Computed values

At the r2SCAN level, an O atom (bonded to 1 Ga and 2 Zn; to 1 Ga and 3 Zn without the defect; 3.12 Å from the defect) at an O vacancy holding one H (charge -1; as H on metal; the missing O was bonded to 2 In and 1 Ga; nearest metals Zn at 1.5 Å, In at 1.9 Å, Zn at 2.1 Å, Zn at 2.6 Å and Ga at 3.0 Å) in a-InGaZnO₄ model prepared by cooling at 270 K/ps (remark: not checked against measurements; a learned potential made the glass; metals trap two of the electrons, and in HSE06 such forms are almost never as stable as charge +1; includes a lasting rearrangement of the glass; without the cell's charged background, about 0.2 eV higher per unit of positive charge; with the core hole its sign may differ) shows an initial-state ΔBE(O 1s) vs. the O mean in the defect-free film of -0.24 eV and an initial-state O 1s core-level binding energy shift relative to the same atom in the defect-free structure of -0.42 eV.